## MoRuN2 (Pnnm), (100) surface, 7.4 Å film
LDA results
remark: doubtful: it includes the strain energy of another functional's geometry
surface energy: 1.60 J/m²

## diiridium phosphide (Ir₂P) (Fm3̄m), (111) surface plane, 12.9 Å thick
PET-OMat-S (machine-learned potential) results
surface energy: 1.92 J/m²

## FeB-type titanium monosilicide (001), 5.0 Å thick
PET-MAD-S 1.6 (machine-learned potential) results
surface energy: 2.51 J/m²

## SnGeSTe (R3m), (11-20) surface, 8.3 Å film
PBEsol results
surface energy: 0.29 J/m²

## lanthanum copper oxyselenide (LaCuOSe) (P4/nmm), (100) surface plane, 4.1 Å thick
PBE results
surface energy: 0.57 J/m²

## L10 NiFe (P4/mmm), (101) surface, 6.2 Å film
EAM (force field) results
surface energy: 1.76 J/m²

## PbSnSTe (112̄0) (R3m), 4.3 Å thick
PBEsol results
surface energy: 0.23 J/m²

## aluminum (Al), (001) surface plane, 6.0 Å thick
WC results
remark: doubtful: it includes the strain energy of another functional's geometry
surface energy: 1.05 J/m²
experiment: Al (fcc, Fm-3m): mean surface energy 1.169 J/m² (polycrystal, ultrasonic measurement)

## lithium copper aluminum arsenide Li₂CuAlAs₂ (R3m), (112̄0) surface plane, 4.1 Å thick
PBE results
remark: doubtful: it includes the strain energy of another functional's geometry
surface energy: 0.50 J/m²

## HfTiN (Cmmm), (010) surface, 7.5 Å film
MACE-MPA-0 (machine-learned potential) results
surface energy: 2.34 J/m²

## fluorite-type barium chloride (111), 4.2 Å thick
r2SCAN results
surface energy: 0.23 J/m²

## rock salt lead selenide (110) (Fm3̄m), 11.0 Å thick
PBE results
surface energy: 0.42 J/m²

## scandium zinc indium oxide ScZnInO₄ (R3m), (112̄0) surface plane, 6.8 Å thick
PBE results
remark: doubtful: it includes the strain energy of another functional's geometry
surface energy: 1.13 J/m²

## indium gallium aluminum nitride InGaAlN₃ (P2₁), (001) surface plane, 9.8 Å thick
PBE results
remark: doubtful: it includes the strain energy of another functional's geometry
surface energy: 2.05 J/m²

## W-Mo compound W₃Mo₂ (C2/m), (100) surface plane, 3.5 Å thick
PBEsol results
surface energy: 3.54 J/m²

## tantalum niobium antimonide TaNbSb₂ (Imm2), (100) surface plane, 5.5 Å thick
PBEsol results
surface energy: 1.81 J/m²

## L10 PdPt (101), 11.4 Å thick
r2SCAN+rVV10 results
remark: doubtful: it includes the strain energy of another functional's geometry
surface energy: 1.99 J/m²

## indium gallium aluminum phosphide In₃GaAlP₅ (Imm2), (010) surface plane, 8.1 Å thick
PBEsol results
surface energy: 0.76 J/m²

## barium carbonate (BaCO₃) (Pnma), (001) surface plane, 13.3 Å thick
PBE+D3 results
remark: doubtful: it includes the strain energy of another functional's geometry
surface energy: 0.67 J/m²

## IrCo (R-3m), (11-20) surface, 9.2 Å film
PBE results
remark: doubtful: it includes the strain energy of another functional's geometry
surface energy: 2.93 J/m²

## IrCoSi2 (Pmc21), (010) surface, 18.6 Å film
PBE results
surface energy: 2.68 J/m²

## Ta-W compound TaW₂ (Fmmm), (001) surface plane, 6.7 Å thick
PBE results
remark: doubtful: it includes the strain energy of another functional's geometry
surface energy: 3.24 J/m²

## aluminum gallium arsenide Al₂GaAs₃ (I4̄m2), (100) surface plane, 10.0 Å thick
PBEsol results
surface energy: 0.78 J/m²

## CsCl-type ruthenium aluminide (110), 12.5 Å thick
MACE-MPA-0 (machine-learned potential) results
surface energy: 2.29 J/m²